DFT results

Calculations on cubic BAs(111)B covered by tetragonal ZrH2(101) with r2SCAN+rVV10 yield a minimum interfacial distance of 2.36 angstrom and a dipole potential step across the interface of -0.71 eV.

With r2SCAN+rVV10, we obtain for Im-3m W(110) on Pm-3m LaSn3(110) a work of interfacial separation of 2.77 J/m², a minimum interfacial distance of 2.69 angstrom and a contact potential difference of 0.60 eV.

With r2SCAN+rVV10, we obtain for Fd-3m LaRh2(110) on Fd-3m TiW(110) [bcc (110)] a work of interfacial separation of 4.40 J/m², a minimum interfacial distance of 2.30 angstrom and a contact potential difference of -0.74 eV.

With r2SCAN+rVV10 with HSE06 band edges, we obtain for P63/mmc MoTe2(0001) on Fm-3m ZrO2(111) a barrier height for holes going from MoTe2 to ZrO2 of 2.21 eV and a barrier height for electrons going from ZrO2 to MoTe2 of -1.58 eV.